Simulation summary

[r2SCAN meta-GGA] cubic Cu [Fm-3m, cubic], free-standing wire, 0.48 nm across and running along [111],, periodic cell containing 10 atoms (remark: not checked against measurements; partly reconstructed from the ideal cut): excess energy over the bulk crystal (0 K) = 1.134 eV/atom, excess energy per nominal surface area (0 K) = 1.93 J/m²
[DFT-LDA] CuInP2S6-type monolayer of CuInP2S6 at the transition state of uniform reversal with its dipole like the polar form's, the polar form is taken with its dipole pointing up, in an applied vertical field D/ε0, positive upward, atoms held fixed (remark: not checked against measurements): energy relative to its polar form at -2 V/nm = 201.13 meV per 10-atom cell, energy relative to its polar form at -1 V/nm = 207.70 meV per 10-atom cell, energy relative to its polar form at -0.4 V/nm = 211.72 meV per 10-atom cell, energy relative to its polar form at 0 V/nm = 214.43 meV per 10-atom cell, energy relative to its polar form at 0.4 V/nm = 217.17 meV per 10-atom cell, energy relative to its polar form at 1 V/nm = 221.33 meV per 10-atom cell
[transition-state theory on optB88-vdW//r2SCAN+rVV10] clean Mo(110) surface, bis(ethylcyclopentadienyl)ruthenium adsorbed on a full inhibitor layer of bis(dimethylamino)dimethylsilane (bound by SiMe2(NMe2)2 → SiC6H17N2* + ½ H2; 2.0 per nm²), A = 1.54 nm², P = 10 Pa (remark: not checked against measurements; with estimated vibrations): log10 of the equilibrium fractional coverage by the intact molecule, ignoring reactions (250 °C) = -5.6
[r2SCAN+rVV10] AlMe3 adsorbed on hydroxylated β-Ga2O3(010), with 5.8 terminal OH and 5.8 bridging OH per nm², non-dissociative adsorption, θ = 0.73 nm⁻² (remark: not checked against measurements; at best metastable, as a reacted form is lower in r2SCAN+rVV10): adsorption energy (against half a free Al2Me6 molecule) = -1.01 eV
[r2SCAN + T-matrix and Boltzmann transport] zincblende BN, arsenic-for-boron substitution, charge state +1, 1 unpaired electron, free-carrier scattering neglected (remark: this method missed its lab check on dopants that give free carriers; the defect's scattering is probably a little low; leaves out scattering by the defect's spin or reorientation): threshold defect concentration (lowering the lattice thermal conductivity at 300 K by 10%) = 2.7e+18 cm⁻³, threshold defect concentration (lowering the lattice thermal conductivity at 300 K by 50%) = 4.8e+19 cm⁻³
[r2SCAN-D4/SMD//B3LYP-D4 with 12 explicit outer waters] complexation reaction [LaF(H2O)8]²⁺ + F⁻ → [LaF2(H2O)6]⁺ + 2 H2O in water (remark: the same calculation in ωB97M-V/SMD missed its lab check; the method's mean absolute error on like measurements is 1.9 log units): log10 of the binding constant at 25 °C = 0.7
[LAK on r2SCAN geometries] 3C polytype of SiC (F-43m) with tin substituting for 6.25% of the silicon at a dopant density of 3.0×10²¹ cm⁻³, neutral dopants on a regular lattice, r2SCAN cell of the dopant-free crystal, SOC off (remark: the same calculation in HSE06 missed its lab check): computed change in the band gap on doping (between the host-like band edges) = -0.035 eV
[LAK on r2SCAN geometries] amorphous mixed oxide of indium, gallium and zinc in the atomic proportions 5:1:6, O atom (of a hydroxyl; neighbours Zn at 2.09 Å (which has 5 O), In at 2.13 Å (6 O); H at 0.978 Å; 0.98 Å from the defect) at interstitial H (charge -1; as a hydroxyl; nearest metals In at 2.5 Å, In at 2.6 Å, Zn at 2.6 Å, Zn at 2.7 Å and In at 2.9 Å) (remark: such values missed their lab check; a learned potential made the glass; it may ionize in a larger cell; metals trap two of the electrons, and in HSE06 such forms are almost never as stable as charge +1; includes a lasting rearrangement of the glass): quadrupole coupling C_Q of ¹⁷O = 5.96 MHz, field-gradient asymmetry η = 0.71
[ωB97X-D3(BJ)] gas-phase formation of RhCl(CO)2 and CH3CHCH2 from Rh(CH2CHCH2)(CO)2 and HCl by protonolysis: Rh-C distance (reacting bond in the first reactant) = 2.17 Å, Rh-C Mayer bond order (reacting bond in the first reactant) = 1.51, Hirshfeld charge on the Rh in the first reactant = 0.16 e, H-Cl distance (reacting bond in the second reactant) = 1.28 Å, H-Cl Mayer bond order (reacting bond in the second reactant) = 0.99
[r2SCAN+rVV10] single Ir adatom on Ir(111) with a 3:1 Ir:Mg mixed surface layer (remark: the added element's arrangement is assumed): distance to the nearest Ir atom (at the easiest hop's saddle) = 2.33 Å, height above the clean surface's outermost atom (at the easiest hop's saddle) = 1.42 Å, Bader charge (at the easiest hop's saddle) = -0.43 e, magnitude of its Hirshfeld spin moment (at the easiest hop's saddle) = 0.97 μB
[ωB97M-V//ωB97X-D3(BJ)] dissociation of MoOClBr into MoOBr and Cl in the gas phase (remark: not checked against measurements): bond dissociation energy at 0 K = 4.42 eV
[HSE06 on r2SCAN geometries] amorphous mixed oxide of indium, gallium and zinc in the atomic proportions 2:1:1, Zn atom (bonded to 4 O; 3.99 Å from the defect) at interstitial H (charge -1; as a hydroxyl; nearest metals In at 2.6 Å, Zn at 2.6 Å, In at 2.6 Å, In at 2.6 Å and Zn at 2.7 Å) (remark: such values missed their lab check; a learned potential made the glass; it may ionize in a larger cell; metals trap two of the electrons, and in HSE06 such forms are almost never as stable as charge +1): quadrupole coupling C_Q of ⁶⁷Zn = 26.1 MHz
[binary-encounter-Bethe (BEB) theory on Hartree-Fock orbitals with an ωB97M-V threshold] gaseous NiCl2(C2H4), name: dichloro(ethylene)nickel (remark: not checked against measurements; Hartree-Fock's electronic state may differ from DFT's): total electron-impact ionization cross section at 12 eV = 0.157 Å², total electron-impact ionization cross section at 15 eV = 1.76 Å², total electron-impact ionization cross section at 20 eV = 4.73 Å², total electron-impact ionization cross section at 30 eV = 8.98 Å², total electron-impact ionization cross section at 50 eV = 12.7 Å², total electron-impact ionization cross section at 70 eV = 13.5 Å²
[PBEsol ΔSCF on r2SCAN+rVV10 geometries] clean GaN(10-10) slab, C atom (in C4H12NSi; bonded to 3 H and N; one of 2 alike) of reacted SiMe3(NMe2) (split into C4H12NSi (on Ga and N) and CH3 (on Ga)), coverage 1.01 × 10¹⁴ cm⁻² (remark: not checked against measurements; other products may be lower): core-level C 1s binding-energy shift (relative to C bonded to 3 H and N in gaseous SiMe3(NMe2)) = 0.05 eV
[PBEsol on HSE06 geometries] Al-doped HfO2/SiO2 on Si(001), model's only O atom bonded to two Si and one Hf in the amorphous SiO2 on the channel's lower face in a stack (remark: atoms' shifts narrowly missed their lab check; one small model of the interface; includes this model's interface dipole): initial-state O 1s binding-energy shift (relative to the mean line inside the amorphous SiO2 on the channel's upper face) = 1.03 eV
[r2SCAN+rVV10] phosphosilicate glass with one P to eight Si (modelled as Si32P4O74), reaction P-O + HF → P-F + H-O of one molecule with one P-O bond, at one 1.55 Å bond picked as typical, with the attacked P bonded to 4 O, and the leaving O to 1 P and 1 Si at an angle of 147° to the bond, at the transition state (remark: the glass is a bond-switching model; other bonds change too; the highest of 3 saddles; the H passes by way of another atom; a higher saddle may lie on the way): imaginary wavenumber with the rest of the glass held still = 611 cm-1, distance from the attacked P to the leaving O = 2.22 Å, distance from the attacked P to the molecule's F = 1.58 Å, distance from the molecule's F to the transferred H = 3.21 Å, distance from the leaving O to the transferred H = 1.38 Å
[HSE06-D3(BJ)//r2SCAN+rVV10 with a ωB97M-V cluster correction] SiO2(0001) (α-quartz, 9.7 geminal SiOH/nm²), etch step (*O)2SiF2 + SF4(g) → (*O)SiF3 + *OSF3 (SF4 breaking the Si-O back bond), A_cell = 1.44 nm² (remark: not checked against measurements): adsorption energy before reaction (negative if bound) = -0.49 eV, reaction energy (from the separated reactants to the product) = 1.61 eV
[r2SCAN-D4//ωB97X-D3(BJ)] dissociative electron ionisation of isolated InCl3(CO) (products: InCl3, CO⁺, 2 e⁻) (remark: not checked against measurements): thermochemical threshold energy at 0 K = 14.21 eV
[r2SCAN meta-GGA] 2H-MoS2, tungsten-for-molybdenum substitution, 2H structure, lattice parameters fixed at measured values, net charge 0: Bader charge of S (mean over 6 atoms 2.4 Å from the defect's centre) = -0.64 e, Bader charge of Mo (mean over 6 atoms 3.2 Å from the defect's centre) = 1.24 e, Bader charge of S (mean over 3 atoms 4.0 Å from the defect's centre) = -0.62 e
[r2SCAN meta-GGA] cubic SrTiO3, molybdenum-for-titanium substitution: Bader charge of the Mo atom (defect charge +2) = 2.88 e, Bader charge of the Mo atom (defect charge 0) = 2.40 e, Bader charge of the Mo atom (defect charge -1) = 2.18 e
[r2SCAN-D4/SMD//B3LYP-D4 with no outer waters and a literature proton hydration energy] ionization equilibrium [Sc(OH)2(H2O)4]⁺ ⇌ H⁺ + [Sc(OH)3(H2O)3] in aqueous media (remark: the same calculation in ωB97M-V/SMD missed its lab check; the method's mean absolute error on like measurements is 4.0 log units; a structure keeps a stray imaginary mode): pKa at 25 °C = 7.6
[harmonic transition-state theory on r2SCAN+rVV10//rev-vdW-DF2] reaction Ti(CH3CH(CH3)O)3* → Ti(CH3CH(CH3)O)2* + CH3CH(CH3)O* on Si-terminated C49-TiSi2(021) (axes a < c < b) (remark: the same calculation in rev-vdW-DF2 missed its lab check on barriers): log10 of the forward rate constant in s⁻¹ (200 °C) = 7.3, log10 of the forward rate constant in s⁻¹ (300 °C) = 8.2, log10 of the forward rate constant in s⁻¹ (400 °C) = 8.9
[r2SCAN-D4//ωB97X-D3(BJ)] ReH⁺ formation from gas-phase Re(O)H (e⁻ + Re(O)H → ReH⁺ + O + 2e⁻) (remark: not checked against measurements; includes a large, rough spin-orbit shift; a ground state's spin is unsure): thermochemical threshold energy at 0 K = 14.05 eV
[harmonic transition-state theory on r2SCAN+rVV10//rev-vdW-DF2] breakdown of CH3C(C)(CH2)NH2 already adsorbed on cobalt (0001) into CH3C(CH2)NH2* and adsorbed C (remark: the same calculation in rev-vdW-DF2 missed its lab check on barriers): log10 of the forward rate constant in s⁻¹ (200 °C) = 5.2, log10 of the forward rate constant in s⁻¹ (300 °C) = 6.5, log10 of the forward rate constant in s⁻¹ (400 °C) = 7.4, log10 of the backward rate constant in s⁻¹ (300 °C, per site at unit coverages) = 8.0